Cu3Ga8Pb2Tl2 (No. 139) (nonmagnetic calculation) was studied in DFT (r2SCAN), where its ρ_calc equals 8.44 g/cm3, its cohesive energy equals 2.97 eV atom⁻¹ and its D(EF) equals 0.413 per eV per atom.
Within r²SCAN+rVV10, As3CsMn4 (No. 123) is found to have a ρ_calc of 5.18 g/cm3, an energy above the convex hull of competing phases of -56 meV per atom and a cohesive energy of 3.56 eV atom⁻¹.
Within DFT (PBEsol), BaNbO6Ta (No. 26) is found to have a ρ_calc of 6.84 g/cm3.
AcBiSbTh (No. 160) was studied in r²SCAN+rVV10, where its ρ_calc equals 9.14 g/cm3, its energy above the convex hull of competing phases equals 31 meV per atom, its cohesive energy equals 5.04 eV atom⁻¹ and its D(EF) equals 0.49 per eV per atom.
Within r²SCAN+rVV10, HPtRb (No. 123) is found to have a ρ_calc of 7.52 g/cm3, an energy above the convex hull of competing phases of 269 meV per atom and a cohesive energy of 3.17 eV atom⁻¹.
Ca3N3Rh (No. 176) was studied in DFT (r2SCAN), where its ρ_calc equals 3.87 g/cm3, its energy above the convex hull of competing phases equals 53 meV per atom, its cohesive energy equals 4.47 eV atom⁻¹ and its D(EF) equals 0.53 per eV per atom.
Within DFT (r2SCAN), CdNa6O4 (No. 137) is found to have a ρ_calc of 3.30 g/cm3, an energy above the convex hull of competing phases of -6 meV per atom and a cohesive energy of 3.09 eV atom⁻¹.
F4MgNi (No. 65) was studied in r²SCAN+U, where its ρ_calc equals 4.00 g/cm3 and its energy above the convex hull of competing phases equals 2 meV per atom.
IrNbNi2 (No. 59) was studied in DFT (PBEsol), where its ρ_calc equals 12.95 g/cm3 and its D(EF) equals 0.40 per eV per atom.
CuH3Ta2 (No. 129) was studied in DFT (r2SCAN), where its ρ_calc equals 12.93 g/cm3, its energy above the convex hull of competing phases equals 96 meV per atom, its cohesive energy equals 4.52 eV atom⁻¹ and its D(EF) equals 0.35 per eV per atom.
CsKP3 (No. 69) was studied in DFT (r2SCAN), where its ρ_calc equals 2.69 g/cm3, its energy above the convex hull of competing phases equals 3 meV per atom and its cohesive energy equals 2.93 eV atom⁻¹.
Within r²SCAN+D4, MoO3·H2O (No. 9) is found to have a ρ_calc of 3.72 g/cm3. Experimentally, H2MoO4 (phase not stated) has a density of 3.112 g/cm³.
La2Mg (No. 139) was studied in DFT (PBEsol), where its ρ_calc equals 5.34 g/cm3 and its D(EF) equals 1.25 per eV per atom.
BrISr (No. 57) was studied in r²SCAN+rVV10, where its ρ_calc equals 4.58 g/cm3, its energy above the convex hull of competing phases equals 26 meV per atom and its cohesive energy equals 3.81 eV atom⁻¹.
Within r²SCAN+rVV10, Sr3BiN (Pm-3m) is found to have a ρ_calc of 5.74 g/cm3, an energy above the convex hull of competing phases of -173 meV per atom and a cohesive energy of 3.75 eV atom⁻¹.
Within DFT (r2SCAN), Cl2F3Rb3 (No. 123) is found to have a ρ_calc of 3.27 g/cm3, an energy above the convex hull of competing phases of 6 meV per atom and a cohesive energy of 3.15 eV atom⁻¹.